Simulation summary

1. amorphous SiO2 slab with an areal density of 4.1 OH per nm², etch step (*O)3Si(OH) + HF(g) + NH3(g) → (*O)2SiF(OH) + *OH + NH3(g) (HF breaking the Si-O back bond, with NH3 as the proton's relay), at a site where one Si atom starts bonded to O at 1.60, O at 1.63, O at 1.64, O at 1.64 Å, 1.45 nm² cell: r²SCAN+rVV10 (remark: one patch of a glass that a learned potential made; one site of one small amorphous model; the saddle covers only a later part of the step; the surface is metastable, as it has a lower form) zero-point correction to the activation barrier (from the adsorbed state) -0.02 eV, zero-point correction to the transition-state energy (relative to the separated reactants) 0.16 eV
2. mono-H-terminated Si(100)-(2×1) (one H bonded to each dimer atom), etch step H2O2(g) → H2O (near the surface, with no covalent bond to it) + O (on the site's own Si and its neighbour Ge), with the surface's Si-Ge (the named bond) parted (the first reaction of H2O2 near the Si-Ge dimer bond of (*Ge)2(*GeH)SiH; Ge in place of three of the site's Si neighbours), 1.18 nm² cell: r²SCAN+rVV10 zero-point correction to the activation barrier (from the adsorbed state) -0.04 eV, zero-point correction to the transition-state energy (relative to the separated reactants) -0.01 eV, zero-point correction to the adsorption energy before reaction 0.03 eV, zero-point correction to the reaction energy (from the separated reactants to the product) 0.04 eV
3. 4H-SiC(0001), with one H on each top Si atom, etch step (*C)3SiH + HF(g) + H2O(g) → (*C)3SiF + H2(g) + H2O(g) (HF replacing H, with H2O as the proton's relay), 0.98 nm² cell: r²SCAN+rVV10 (remark: on the hexagonally stacked one of this polytype's two terraces) zero-point correction to the activation barrier (from the adsorbed state) -0.01 eV, zero-point correction to the transition-state energy (relative to the separated reactants) 0.13 eV, zero-point correction to the co-adsorption energy of both molecules before reaction 0.13 eV, zero-point correction to the reaction energy (from the separated reactants to the separated products) -0.13 eV
4. clean AlN(10-10) surface, reaction SiH4(g) → SiH3* + H* (dissociative adsorption; SiH3 goes to the Al atom and H to the N atom) at two top atoms that surface each other across a trough (bare Al and bare N), 1.23 nm² cell: r²SCAN+rVV10 zero-point correction to the activation barrier (from the adsorbed state) -0.09 eV, zero-point correction to the transition-state energy (relative to the separated reactants) -0.04 eV, zero-point correction to the adsorption energy before reaction 0.05 eV, zero-point correction to the reaction energy (from the separated reactants to the product) 0.11 eV